DFT results

RuCu2Ag (F-43m) / HSEsol (remark: without LO-TO splitting) / highest optical phonon frequency at Γ: 213 cm-1
Br₄CuSr (I4/mcm) / DFT-PBEsol (remark: doubtful; without LO-TO splitting) / highest optical phonon frequency at Γ: 216 cm-1
Cu2HgSiS4 (Pc) / PET-OMat-S (machine-learned potential) (remark: without LO-TO splitting) / highest optical phonon frequency at Γ: 491 cm-1
S₃Se₂TeTi₃ (R3), in the Hf₃S₃Se₂Te lattice / HSE06+D3(BJ) (remark: without LO-TO splitting) / highest optical phonon frequency at Γ: 329 cm-1
Ti2BN (Cmcm), +1.5% shear strain between [100] and [010] / PET-OMat-S (machine-learned potential) (remark: without LO-TO splitting) / highest optical phonon frequency at Γ: 820 cm-1
TeZr₂ (P6₃/mmc), in the Zr₂Se lattice / DFT (LDA) (remark: without LO-TO splitting) / highest optical phonon frequency at Γ: 300 cm-1
GeK₃Se₃ (C2/m), -1.2% (010) biaxial strain / DFT-PBEsol (remark: without LO-TO splitting) / highest optical phonon frequency at Γ: 294 cm-1
CsCl-type InRh, -3% (001) biaxial strain / DFT-r2SCAN (remark: without LO-TO splitting) / highest optical phonon frequency at Γ: 186 cm-1
HfMoN (P4/nmm) / PET-MAD-S 1.6 (machine-learned potential) (remark: without LO-TO splitting) / highest optical phonon frequency at Γ: 592 cm-1
BeMg₃Te₄ (Cm), -1.5% uniaxial strain parallel to [010] / DFT-PBEsol (remark: without LO-TO splitting) / highest optical phonon frequency at Γ: 438 cm-1
BiBrCaSr (R3m) / DFT-PBEsol (remark: without LO-TO splitting) / highest optical phonon frequency at Γ: 169 cm-1
H₄SeY₂ (R3̄m) / MACE-MPA-0 (machine-learned potential) (remark: without LO-TO splitting) / highest optical phonon frequency at Γ: 1145 cm-1
Zr2Sn2PtS10 (P-3m1), at 1 GPa / rVV10 (remark: without LO-TO splitting) / highest optical phonon frequency at Γ: 344 cm-1
Zn2Ge2P2SbAs (P1), +1.6% biaxial strain in the (001) plane / DFT-PBEsol (remark: without LO-TO splitting) / highest optical phonon frequency at Γ: 355 cm-1
Cu₃TaTi₂ (Pmmm) / HSE12s (remark: doubtful: it relaxed to a cell whose proportions differ from the given one's by over 8%; without LO-TO splitting) / highest optical phonon frequency at Γ: 241 cm-1
CsF₅RbSb (Amm2), -1.6% (100) biaxial strain / DFT-r2SCAN (remark: without LO-TO splitting) / highest optical phonon frequency at Γ: 540 cm-1
stannite CuInMn₂Se₄ / B3LYP (remark: without LO-TO splitting) / highest optical phonon frequency at Γ: 207 cm-1
RhV (Cmmm), (100) plane strained biaxially by +4.5%, remaining dimensions unchanged / DFT-HSE06 (remark: without LO-TO splitting) / highest optical phonon frequency at Γ: 332 cm-1
SSeTe₂Ti₂ (P3m1), -3.6% (0001) biaxial strain / r2SCAN+rVV10 (remark: without LO-TO splitting) / highest optical phonon frequency at Γ: 378 cm-1
BaPdZn₂ (R3̄m) / DFT-r2SCAN (remark: without LO-TO splitting) / highest optical phonon frequency at Γ: 178 cm-1
B₆Hf₂Sc (P6/mmm) / DFT-PBEsol (remark: without LO-TO splitting) / highest optical phonon frequency at Γ: 835 cm-1
I₆LiRb₂Y (Fm3̄m), in the Cs₂LiYI₆ lattice / DFT-r2SCAN (remark: without LO-TO splitting) / highest optical phonon frequency at Γ: 187 cm-1
LiAgGa2S4 (I-42m) / HISS (remark: without LO-TO splitting) / highest optical phonon frequency at Γ: 393 cm-1
Ag₂CdGeS₄ (I4̄2m), +2% uniaxial strain parallel to [100] / DFT-r2SCAN (remark: without LO-TO splitting) / highest optical phonon frequency at Γ: 368 cm-1